| Crystal | System | Functional | Remark | Result |
|---|---|---|---|---|
| gaseous CoCp(vtms) | name: (cyclopentadienyl)(vinyltrimethylsilane)cobalt | binary-encounter-Bethe (BEB) theory on G0W0 levels//ωB97X-D3(BJ) | not checked against measurements | electron-impact total ionization cross section (TICS) at 50 eV 32.3 Å²; electron-impact total ionization cross section (TICS) at 70 eV 34.3 Å²; electron-impact total ionization cross section (TICS) at 100 eV 33.6 Å²; electron-impact total ionization cross section (TICS) at 200 eV 27.2 Å²; electron-impact total ionization cross section (TICS) at 500 eV 16.4 Å²; electron-impact total ionization cross section (TICS) at 1000 eV 10.0 Å² |
| layered hexagonal (held flat) AlN with Mg on 25% of the cation sites and Zr on 25% of the cation sites, with the dopants filling adjacent basal planes in turn | stress-free, Al24Mg12Zr12N48 cell | r2SCAN+rVV10 | - | effective number of nearest neighbors of N 4.5; mean N bond length 2.045 angstrom |